Calculated properties

According to a mean-field microkinetic model on r²SCAN+rVV10//rev-vdW-DF2 (worse than guessing on published processes), thermal atomic layer deposition of Ti5Si3 from Ti(C6H6)2 followed by SiH4 on the mixed Si/Ti-terminated Ti5Si3(0001) surface (doses: 10 Pa for 2 s then 100 Pa for 10 s, with 5 s purges) (remark: this model missed its lab check; growth from the precursor alone may be false; the model has no sink for the precursor's carbon, so any that stays limits growth; no growth of Ti5Si3; that may be false, as this functional puts deposition too far uphill; the lack of growth may be false, as a ligand can't leave in the model) has a net Si growth per cycle (100 °C) of 0.00 atoms/nm² and a net Ti growth per cycle (100 °C) of 0.00 atoms/nm². According to a mean-field microkinetic model on r²SCAN+rVV10//rev-vdW-DF2 (worse than guessing on published processes), thermal ALD of TiSi2 on Si-terminated C49-TiSi2(021) (axes a < c < b) from Ti(N(CH3)2)2Cl2, then Si2Cl6, then H2 (doses: 10 Pa for 2 s then 100 Pa for 10 s then 100 Pa for 10 s, with 5 s purges) (remark: this model missed its lab check; growth from the precursor alone may be false; the model has no sink for the precursor's carbon, so any that stays limits growth; no growth of TiSi2, with solid TiN favoured; that may be false, as this functional puts deposition too far uphill) has a net Si growth per cycle (100 °C) of 0.00 atoms/nm², a net Ti growth per cycle (100 °C) of 0.00 atoms/nm², a net Si growth per cycle (300 °C) of 0.11 atoms/nm² and a net Ti growth per cycle (300 °C) of 0.14 atoms/nm². According to a mean-field microkinetic model on rev-vdW-DF2 (worse than guessing on published processes), thermal ALD of ZrSi2 on Si-terminated ZrSi2(021) (setting with c < a < b) by sequential exposure to Zr(N(CH3)2)4 and then Si2H6 (doses: 10 Pa for 2 s then 100 Pa for 10 s, with 5 s purges) (remark: this model missed its lab check; growth from the precursor alone may be false; the model has no sink for the precursor's carbon, so any that stays limits growth; no growth of ZrSi2, with solid C favoured; that may be false, as this functional puts deposition too far uphill; the precursor alone deposits more if its residues can form a compound; not yet steady) has a net Si growth per cycle (300 °C) of 0.29 atoms/nm² and a net Zr growth per cycle (300 °C) of 0.15 atoms/nm².